Computed values

At the ωB97M-V/SMD//B3LYP-D4 with no outer waters level, the aqueous [TiO(C$_4$H$_6$O$_5$)(H$_2$O)$_4$]²⁺ ion (distorted octahedral, singlet, ligand bound by 1 carboxyl O, protonated at alcohol O and carboxyl O ×2; ligand, in any protonation state: L-malate) shows an ε$_{HOMO}$ of -11.226 eV, a lowest unoccupied MO energy (orbital may be spatially diffuse) of -0.057 eV, an implicit solvation energy of -866.7 kJ/mol and an electric dipole moment with respect to the center of mass of 9.61 D.
According to ωB97M-V/SMD//B3LYP-D4 with no outer waters, [Sn(H$_3$SiO$_4$)(OH)(H$_2$O)$_2$]⁰(aq) (seesaw, singlet, ligand bound by 1 O, protonated at O ×3; ligand, in any protonation state: silicate) has an ε$_{HOMO}$ of -9.251 eV, a lowest unoccupied MO energy (orbital may be spatially diffuse) of 0.670 eV, an implicit solvation energy of -121.1 kJ/mol and a dipole moment μ of 5.90 D.
At the ωB97M-V/SMD//B3LYP-D4 with no outer waters level, [Ru(C$_2$H$_4$NO$_2$)$_3$]⁰(aq) (octahedral, doublet, ligand bound by 3 amine N and 3 carboxyl O; ligand, in any protonation state: glycinate) shows an ε$_{HOMO}$ of -8.928 eV, a lowest unoccupied MO energy (orbital may be spatially diffuse) of -0.671 eV, an implicit solvation energy of -229.9 kJ/mol and a dipole moment μ of 13.33 D.
According to ωB97M-V/SMD//B3LYP-D4 with no outer waters, aqueous [Ce(C4H4O5)(H2O)6]⁺ (tricapped trigonal prismatic, doublet, ligand bound by 1 alcohol OH and 2 carboxyl O, protonated at coordinated alcohol O; ligand, in any protonation state: L-malate) has an ε$_{HOMO}$ of -8.804 eV, a lowest unoccupied MO energy (orbital may be spatially diffuse) of 0.334 eV, an implicit solvation energy of -547.4 kJ/mol and an electric dipole moment with respect to the center of mass of 26.50 D.
At the ωB97M-V/SMD//B3LYP-D4 with no outer waters level, the [Ce(SO$_4$)(OH)(H$_2$O)$_7$]⁺ cation in water (tricapped trigonal prismatic, singlet, ligand bound by 1 sulfuryl O; ligand, in any protonation state: sulfate) shows an ε$_{HOMO}$ of -10.174 eV, a lowest unoccupied MO energy (orbital may be spatially diffuse) of -1.946 eV, an implicit solvation energy of -571.0 kJ/mol and an electric dipole moment with respect to the center of mass of 28.56 D.